crystal  case  theory  remark  position of the vertical -1 → 0 level above the top of the valence band of Si0.25Ge0.75 [eV]  relaxation energy after the vertical transition from charge -1 to 0 [eV]  ΔQ = (Σ m_i ΔR_i²)^½ between charge states 0 and -1 [amu^½ Å]
Si vacancy near the SiO2/relaxed Si0.25Ge0.75(001) interface  1.0 Å into the Si0.25Ge0.75 from interface 1, at a site bonded to 1 Ge + 1 O + 2 Si  HSE06  one site in one model; a nearby site is lower; a lower state of another sort isn't counted; includes a wider rearrangement of the stack; its rebonding leaves an atom further out short of a bond; this method missed its lab check; includes rebonding  -0.05  0.28  14.2